First-principles data

When Ru<sub>Sn</sub> in rutile O<sub>2</sub>Sn (charge 0, spin 1, about D2h symmetry, nucleus: Sn with 6 O at 2.06 to 2.07 Å, 3.19 Å from the atom with the most spin, mean of 2 alike) is calculated with r2SCAN on HSE06 geometries (remark: the isotropic part lacks core polarization), the Fermi contact term of the ¹¹⁹Sn hyperfine interaction is 124 MHz and the anisotropic ¹¹⁹Sn hyperfine coupling constant b (A∥ = a + 2b) is 1.14 MHz.